compound & case & theory & remark & nearest Ni neighbor distance of the P solute [Å] & nearest Al neighbor distance of the P solute [Å] & nearest C neighbor distance of the P solute [Å] & QTAIM charge of the P solute [e] & volume of the Voronoi polyhedron around the P solute [Å3] \\
\hline
interfacial P replacing Ni in the CSL-matched interface of NiAl(110) with a two-layer graphene stack & most stable site, solute coverage 1 atom/1.04 nm², coincidence of 9:20 surface cells, twist angle 30°, in-plane strain in graphene of 0.8% and -1.2% & r2SCAN+rVV10 & an idealized interface, with no sites tried inside the graphene & 2.34 & 2.40 & 3.20 & -1.66 & 17.9 \\